Computed values

AlLa₂Pd₆ [R3̄m], (0001) face, thickness t = 11.6 Å by LDA (remark: doubtful: it includes the strain energy of another functional's geometry) -> surface energy 1.21 J/m2
BeK₄P₂ [R3̄m], (112̄0) face, thickness t = 11.0 Å by r²SCAN+D3(BJ)-ATM -> surface energy 0.42 J/m2
CdSeO4 [Pmn21], (100) surface, 9.9 Å film by MACE-MPA-0+D3(BJ) (machine-learned potential) -> surface energy 0.56 J/m2
CdNa₂Se₄Si [I4̄], (100) face, thickness t = 13.4 Å by PBEsol -> surface energy 0.23 J/m2
In2TiF6 [C2/m], (010) surface, 15.0 Å film by PBEsol -> surface energy 0.12 J/m2
potassium hexafluorobromate (KBrF₆) [R3̄m], (112̄0) face, thickness t = 3.8 Å by r2SCAN -> surface energy 0.11 J/m2
AlGaPd [I4mm], (100) face, thickness t = 5.0 Å by HSE06 (remark: doubtful: it includes the strain energy of another functional's geometry) -> surface energy 1.24 J/m2
AlCu₂Pt [C2/m], (010) face, thickness t = 8.3 Å by SG4 (remark: doubtful: it includes the strain energy of another functional's geometry) -> surface energy 2.09 J/m2